At the r2SCAN on HSE06 geometries level, a substitutional Mg impurity at the Hf site paired with the Li interstitial in monoclinic HfO2 in P21/c, #14 (charge 0, spin 1/2, about C1 symmetry, nucleus: Hf with 7 O at 2.08 to 2.25 Å, 2.25 Å from the atom with the most spin) (remark: this charge is never the stable one; the isotropic part lacks core polarization) shows an isotropic ¹⁷⁷Hf hyperfine coupling a of -13.8 MHz and an axial ¹⁷⁷Hf hyperfine coupling b (A∥ = a + 2b) of -0.64 MHz.